crystal; space group; case; functional; result
Cu6Al5; C2/c; -; PET-OMAD-S (machine-learned potential); ΔHf -0.1 eV atom⁻¹
Na2LiCo3O6; C2/m; -3% biaxial strain in the (001) plane; GGA-PBE; "distance from oxygen to the furthest atom in its first coordination sphere 1.979 Å; lattice strain Δd/d0 of the (001) planes 2.687 %"